compound; case; method; remark; result
amorphous GaZnO_x (Ga/Zn = 1/2); "O atom (bonded to 2 Ga and 1 Zn; 2.76 Å from the defect) at interstitial H (charge -1; as a hydroxyl; nearest metals Ga at 2.4 Å, Ga at 2.6 Å, Zn at 2.6 Å, Zn at 2.8 Å and Zn at 3.0 Å)"; LAK on r²SCAN geometries; "such values missed their lab check; a learned potential made the glass; metals trap two of the electrons, and in HSE06 such forms are almost never as stable as charge +1"; quadrupole coupling C_Q of ¹⁷O 4.63 MHz
amorphous In-Zn oxide (In:Zn = 1:3); "O atom (neighbours Zn at 1.91 Å (which has 3 O), Zn at 1.97 Å (4 O), Zn at 2.02 Å (4 O), Zn at 2.03 Å (4 O); 2.91 Å from the defect) at an O vacancy holding one H (charge +1; as H on metal; the missing O was bonded to 1 In and 3 Zn; nearest metals Zn at 1.8 Å, Zn at 2.0 Å, In at 2.4 Å, Zn at 2.5 Å and Zn at 3.0 Å)"; r2SCAN meta-GGA; "such values missed their lab check; a learned potential made the glass"; "quadrupole coupling C_Q of ¹⁷O -1.88 MHz; field-gradient asymmetry η 0.87"
amorphous Ga-Zn oxide (Ga:Zn = 1:1); "O atom (bonded to 1 Ga and 2 Zn; 3.38 Å from the defect) at an O vacancy (charge +2; the missing O was bonded to 2 Ga and 2 Zn; nearest metals Ga at 2.2 Å, Zn at 2.4 Å, Zn at 2.5 Å, Ga at 2.6 Å and Ga at 3.2 Å)"; HSE06 on r²SCAN geometries; "such values missed their lab check; a learned potential made the glass"; quadrupole coupling C_Q of ¹⁷O 4.19 MHz
amorphous GaZnO_x (Ga/Zn = 5/1); "O atom (bonded to 3 Ga; 3.27 Å from the defect) at interstitial H (charge +1; as a hydroxyl; nearest metals Ga at 2.3 Å, Zn at 2.3 Å, Ga at 2.6 Å, Ga at 2.7 Å and Ga at 2.8 Å)"; LAK on r²SCAN geometries; "such values missed their lab check; a learned potential made the glass; includes a lasting rearrangement of the glass"; quadrupole coupling C_Q of ¹⁷O 4.00 MHz
non-crystalline In2O3; O atom (bonded to 4 In at 2.21 to 2.25 Å), quenched structure 7, no defects; r²SCAN with semicore states; "such values missed their lab check; a learned potential made the glass"; quadrupole coupling C_Q of ¹⁷O 2.29 MHz
amorphous InZnO_x (In/Zn = 1/5); "O atom (bonded to 4 Zn; 3.04 Å from the defect) at an O vacancy holding one H (charge +1; as H on metal; the missing O was bonded to 4 Zn; nearest metals Zn at 1.9 Å, Zn at 2.0 Å, Zn at 2.2 Å, Zn at 2.3 Å and Zn at 2.7 Å)"; HSE06 on r²SCAN geometries; "such values missed their lab check; a learned potential made the glass"; quadrupole coupling C_Q of ¹⁷O -3.72 MHz
amorphous InGaO_x (In/Ga = 1/2); O atom (bonded to 3 In and 1 Ga at 1.89 to 2.23 Å), quenched structure 6, no defects; r²SCAN with semicore states; "such values missed their lab check; a learned potential made the glass"; quadrupole coupling C_Q of ¹⁷O 1.33 MHz
amorphous phase of In-Ga-Zn-O with 3:1:1 cation stoichiometry; "O atom (bonded to 3 In and 1 Ga; 3.76 Å from the defect) at interstitial H (charge -1; as H on metal; nearest metals In at 1.8 Å, In at 2.0 Å, Ga at 3.2 Å, Zn at 3.3 Å and Ga at 3.5 Å)"; HSE06 on r²SCAN geometries; "such values missed their lab check; a learned potential made the glass; usually not the lowest form at this charge"; quadrupole coupling C_Q of ¹⁷O -2.58 MHz
amorphous InGaO_x (In/Ga = 2/1); "O atom (bonded to 2 In and 1 Ga; 2.94 Å from the defect) at interstitial H (charge -1; as a hydroxyl; nearest metals In at 2.5 Å, In at 2.6 Å, In at 2.7 Å, Ga at 2.8 Å and Ga at 3.1 Å)"; LAK on r²SCAN geometries; "such values missed their lab check; a learned potential made the glass; metals trap two of the electrons, and in HSE06 such forms are almost never as stable as charge +1; includes a lasting rearrangement of the glass; the sign means little, as η is near 1"; quadrupole coupling C_Q of ¹⁷O -3.59 MHz
amorphous phase of In-Ga-Zn-O with 2:1:2 cation stoichiometry; "O atom (bonded to 3 In and 1 Ga; 3.87 Å from the defect) at interstitial H (charge -1; as H on metal; nearest metals In at 1.8 Å, In at 2.0 Å, Zn at 2.4 Å, Zn at 2.7 Å and In at 3.2 Å)"; r2SCAN meta-GGA; "such values missed their lab check; a learned potential made the glass; usually not the lowest form at this charge"; "quadrupole coupling C_Q of ¹⁷O 2.56 MHz; field-gradient asymmetry η 0.28"
amorphous GaZnO_x (Ga/Zn = 1/5); "O atom (bonded to 4 Zn; 3.89 Å from the defect) at interstitial H (charge -1; as H on metal; nearest metals Zn at 1.6 Å, Zn at 1.7 Å, Zn at 3.1 Å, Zn at 3.5 Å and Ga at 3.5 Å)"; HSE06 on r²SCAN geometries; "such values missed their lab check; a learned potential made the glass; usually not the lowest form at this charge; includes a lasting rearrangement of the glass"; quadrupole coupling C_Q of ¹⁷O -1.76 MHz
non-crystalline InGaZnO4; "O atom (bonded to 2 In and 1 Ga; 2.73 Å from the defect) at an O vacancy holding one H (charge -1; as H on metal; the missing O was bonded to 3 In and 1 Zn; nearest metals In at 2.1 Å, In at 2.1 Å, In at 2.4 Å, Zn at 2.4 Å and Zn at 3.0 Å)"; HSE06 on r²SCAN geometries; "such values missed their lab check; a learned potential made the glass; it may ionize in a larger cell; metals trap two of the electrons, and in HSE06 such forms are almost never as stable as charge +1"; quadrupole coupling C_Q of ¹⁷O 4.34 MHz
amorphous phase of In-Ga-Zn-O with 2:1:3 cation stoichiometry; "O atom (bonded to 2 In, 1 Ga and 1 Zn; 3.23 Å from the defect) at an O vacancy (charge 0; the missing O was bonded to 3 In and 1 Zn; nearest metals Zn at 1.9 Å, In at 1.9 Å, In at 2.1 Å, In at 2.3 Å and Ga at 3.3 Å)"; HSE06 on r²SCAN geometries; "such values missed their lab check; a learned potential made the glass"; quadrupole coupling C_Q of ¹⁷O -2.45 MHz
amorphous phase of In-Ga-Zn-O with 1:3:2 cation stoichiometry; "O atom (bonded to 2 Ga and 1 Zn; 3.08 Å from the defect) at an O vacancy with one H 3.8 Å away (charge -1; as H on metal; the missing O was bonded to 3 Ga; the metals nearest to the vacant site are Ga at 1.4 Å, In at 2.1 Å, Zn at 2.4 Å, Ga at 3.3 Å and Ga at 3.4 Å)"; LAK on r²SCAN geometries; "such values missed their lab check; a learned potential made the glass; metals trap two of the electrons, and in HSE06 such forms are almost never as stable as charge +1"; quadrupole coupling C_Q of ¹⁷O 5.82 MHz
amorphous InZnO_x (In/Zn = 1/2); O atom (bonded to 1 In and 3 Zn at 1.96 to 2.13 Å), quenched structure 6, no defects; LAK on r²SCAN geometries; "such values missed their lab check; a learned potential made the glass"; quadrupole coupling C_Q of ¹⁷O 3.41 MHz
amorphous InGaO_x (In/Ga = 3/1); "O atom (neighbours In at 2.08 Å (which has 6 O), In at 2.09 Å (6 O), In at 2.19 Å (6 O); 2.63 Å from the defect) at interstitial H (charge -1; as H on metal; nearest metals In at 1.8 Å, Ga at 2.1 Å, In at 2.7 Å, In at 2.9 Å and In at 3.3 Å)"; LAK on r²SCAN geometries; "such values missed their lab check; a learned potential made the glass; usually not the lowest form at this charge"; "quadrupole coupling C_Q of ¹⁷O -3.49 MHz; field-gradient asymmetry η 0.62"
amorphous In-Ga oxide (In:Ga = 1:5); "O atom (bonded to 1 In and 2 Ga; 2.82 Å from the defect) at an O vacancy with one H 4.1 Å away (charge +1; as H on metal; the missing O was bonded to 3 Ga; the metals nearest to the vacant site are Ga at 2.2 Å, Ga at 2.6 Å, Ga at 2.9 Å, Ga at 3.1 Å and Ga at 3.1 Å)"; HSE06 on r²SCAN geometries; "such values missed their lab check; a learned potential made the glass"; quadrupole coupling C_Q of ¹⁷O 5.62 MHz
amorphous phase of In-Ga-Zn-O with 5:1:3 cation stoichiometry; "O atom (bonded to 1 In and 2 Ga; 3.64 Å from the defect) at an O vacancy with one H 2.5 Å away (charge -1; as H on metal; the missing O was bonded to 2 In, 1 Ga and 1 Zn; the metals nearest to the vacant site are In at 1.8 Å, In at 1.9 Å, In at 2.7 Å, In at 3.3 Å and Ga at 3.6 Å)"; r2SCAN meta-GGA; "such values missed their lab check; a learned potential made the glass; it may ionize in a larger cell; metals trap two of the electrons, and in HSE06 such forms are almost never as stable as charge +1"; "quadrupole coupling C_Q of ¹⁷O 3.69 MHz; field-gradient asymmetry η 0.39"
amorphous phase of In-Ga-Zn-O with 1:3:6 cation stoichiometry; "O atom (bonded to 1 In, 2 Ga and 1 Zn; 4.00 Å from the defect) at an O vacancy holding two H (charge +2; as one H on metal and a hydroxyl; the missing O was bonded to 3 In and 1 Zn; nearest metals In at 2.2 Å, In at 2.4 Å, Zn at 2.5 Å, In at 3.1 Å and In at 3.2 Å)"; r2SCAN meta-GGA; "such values missed their lab check; a learned potential made the glass"; "quadrupole coupling C_Q of ¹⁷O -1.30 MHz; field-gradient asymmetry η 0.60"
amorphous In-Ga-Zn oxide (In:Ga:Zn = 4:1:1); "O atom (bonded to 2 In and 1 Ga; to 3 In and 1 Ga without the defect; 2.62 Å from the defect) at two interstitial H from a split H2 (charge 0; as one H on metal and a hydroxyl; the metals nearest to either H are In at 1.8 Å, In at 2.6 Å, In at 2.6 Å, In at 2.6 Å and In at 2.7 Å)"; r2SCAN meta-GGA; "such values missed their lab check; a learned potential made the glass"; "quadrupole coupling C_Q of ¹⁷O 3.77 MHz; field-gradient asymmetry η 0.29"
amorphous phase of In-Ga-Zn-O with 10:1:1 cation stoichiometry; "O atom (bonded to 4 In; 3.96 Å from the defect) at an O vacancy holding one H (charge -1; as H on metal; the missing O was bonded to 4 In; nearest metals In at 2.0 Å, In at 2.0 Å, In at 2.5 Å, In at 2.5 Å and Zn at 3.4 Å)"; r2SCAN meta-GGA; "such values missed their lab check; a learned potential made the glass; it may ionize in a larger cell; metals trap two of the electrons, and in HSE06 such forms are almost never as stable as charge +1"; "quadrupole coupling C_Q of ¹⁷O -1.79 MHz; field-gradient asymmetry η 0.86"
amorphous In-Zn oxide (In:Zn = 2:1); "O atom (bonded to 4 In; 2.93 Å from the defect) at an O vacancy holding one H (charge -1; as H on metal; the missing O was bonded to 3 In; nearest metals In at 1.7 Å, In at 2.3 Å, In at 2.5 Å, In at 3.0 Å and In at 3.0 Å)"; LAK on r²SCAN geometries; "such values missed their lab check; a learned potential made the glass; the structure isn't a minimum in HSE06; it may ionize in a larger cell; metals trap two of the electrons, and in HSE06 such forms are almost never as stable as charge +1"; quadrupole coupling C_Q of ¹⁷O -2.67 MHz
amorphous phase of In-Ga-Zn-O with 3:1:2 cation stoichiometry; "O atom (bonded to 2 In, 1 Ga and 1 Zn; 2.71 Å from the defect) at an O vacancy with one H 2.3 Å away (charge -1; as H on metal; the missing O was bonded to 3 In and 1 Ga; the metals nearest to the vacant site are Ga at 1.8 Å, In at 2.1 Å, In at 2.3 Å, In at 2.7 Å and Zn at 3.0 Å)"; LAK on r²SCAN geometries; "such values missed their lab check; a learned potential made the glass; the structure isn't a minimum in HSE06; it may ionize in a larger cell; metals trap two of the electrons, and in HSE06 such forms are almost never as stable as charge +1; the sign means little, as η is near 1"; quadrupole coupling C_Q of ¹⁷O 3.67 MHz
amorphous In-Ga oxide (In:Ga = 1:1); "O atom (bonded to 3 Ga; 3.14 Å from the defect) at an O vacancy holding two H (charge 0; as two H on metals; the missing O was bonded to 3 Ga; nearest metals Ga at 1.6 Å, Ga at 2.1 Å, Ga at 2.4 Å, In at 3.3 Å and Ga at 3.4 Å)"; LAK on r²SCAN geometries; "such values missed their lab check; a learned potential made the glass; includes a lasting rearrangement of the glass"; quadrupole coupling C_Q of ¹⁷O 4.83 MHz
amorphous phase of In-Ga-Zn-O with 2:1:1 cation stoichiometry; "O atom (bonded to 2 In, 1 Ga and 1 Zn; 3.30 Å from the defect) at an O vacancy holding two H (charge 0; as two H on metals; the missing O was bonded to 1 In, 2 Ga and 1 Zn; nearest metals Ga at 1.7 Å, Zn at 1.8 Å, In at 2.2 Å, Ga at 3.1 Å and In at 3.7 Å)"; r2SCAN meta-GGA; "such values missed their lab check; a learned potential made the glass"; "quadrupole coupling C_Q of ¹⁷O 2.27 MHz; field-gradient asymmetry η 0.55"
amorphous Ga2O3; "O atom (bonded to 3 Ga; 2.93 Å from the defect) at an O vacancy holding two H (charge +2; as one H on metal and a hydroxyl; the missing O was bonded to 3 Ga; nearest metals Ga at 1.8 Å, Ga at 1.8 Å, Ga at 2.3 Å, Ga at 2.9 Å and Ga at 3.3 Å)"; LAK on r²SCAN geometries; "such values missed their lab check; a learned potential made the glass"; quadrupole coupling C_Q of ¹⁷O 5.11 MHz
amorphous phase of In-Ga-Zn-O with 3:2:1 cation stoichiometry; "O atom (bonded to 2 In and 1 Ga; 2.96 Å from the defect) at interstitial H (charge -1; as H on metal; nearest metals In at 1.9 Å, In at 2.2 Å, In at 2.7 Å, In at 2.8 Å and Ga at 2.9 Å)"; HSE06 on r²SCAN geometries; "such values missed their lab check; a learned potential made the glass; usually not the lowest form at this charge"; quadrupole coupling C_Q of ¹⁷O 5.15 MHz
amorphous GaZnO_x (Ga/Zn = 2/1); "O atom (bonded to 2 Ga and 1 Zn; 3.35 Å from the defect) at interstitial H (charge -1; as a hydroxyl; nearest metals Ga at 2.4 Å, Zn at 2.6 Å, Zn at 2.7 Å, Zn at 3.1 Å and Ga at 3.2 Å)"; LAK on r²SCAN geometries; "such values missed their lab check; a learned potential made the glass; metals trap two of the electrons"; quadrupole coupling C_Q of ¹⁷O 5.11 MHz
amorphous InZnO_x (In/Zn = 5/1); "O atom (bonded to 3 In and 1 Zn; 2.87 Å from the defect) at an O vacancy holding one H (charge -1; as H on metal; the missing O was bonded to 3 In; nearest metals In at 1.8 Å, In at 2.1 Å, In at 2.4 Å, In at 3.4 Å and In at 3.6 Å)"; r2SCAN meta-GGA; "such values missed their lab check; a learned potential made the glass; it may ionize in a larger cell; metals trap two of the electrons, and in HSE06 such forms are almost never as stable as charge +1; the sign means little, as η is near 1"; "quadrupole coupling C_Q of ¹⁷O -3.41 MHz; field-gradient asymmetry η 0.95"
amorphous In-Ga-Zn oxide (In:Ga:Zn = 1:2:1); O atom (bonded to 1 In, 1 Ga and 1 Zn at 1.85 to 2.18 Å), defect-free, quenched sample 8; LAK on r²SCAN geometries; "such values missed their lab check; a learned potential made the glass"; quadrupole coupling C_Q of ¹⁷O 5.71 MHz
amorphous In-Ga-Zn oxide (In:Ga:Zn = 5:1:6); "O atom (neighbours Ga at 1.86 Å (which has 4 O), Zn at 2.01 Å (4 O), Zn at 2.04 Å (4 O), In at 2.23 Å (4 O); 3.32 Å from the defect) at an O vacancy with one H 3.3 Å away (charge -1; as H on metal; the missing O was bonded to 2 In and 2 Zn; the metals nearest to the vacant site are In at 1.6 Å, Zn at 1.8 Å, Zn at 2.0 Å, Zn at 2.3 Å and Zn at 3.6 Å)"; LAK on r²SCAN geometries; "such values missed their lab check; a learned potential made the glass; it may ionize in a larger cell; metals trap two of the electrons, and in HSE06 such forms are almost never as stable as charge +1; the sign means little, as η is near 1"; "quadrupole coupling C_Q of ¹⁷O -2.01 MHz; field-gradient asymmetry η 0.78"
amorphous In-Zn oxide (In:Zn = 1:1); "O atom (bonded to 3 In and 1 Zn; 2.47 Å from the defect) at an O vacancy holding one H (charge -1; as H on metal; the missing O was bonded to 1 In and 2 Zn; nearest metals Zn at 1.7 Å, In at 1.9 Å, Zn at 2.0 Å, Zn at 3.1 Å and Zn at 3.4 Å)"; LAK on r²SCAN geometries; "such values missed their lab check; a learned potential made the glass; it may ionize in a larger cell; metals trap two of the electrons, and in HSE06 such forms are almost never as stable as charge +1"; quadrupole coupling C_Q of ¹⁷O -3.77 MHz